When a C dangling bond (three Si back bonds) near the interface of SiO2 with the polar faces of 4H-SiC (in the 4H-SiC, 1.0 Å away from interface 2 with SiO2, C face (000-1)) is calculated with HISS (remark: one site in one model; shallow levels aren't counted), the favored charge state with the Fermi energy at the 4H-SiC VBM is 0.00 e and the stable charge state at the CBM of 4H-SiC is -1 e.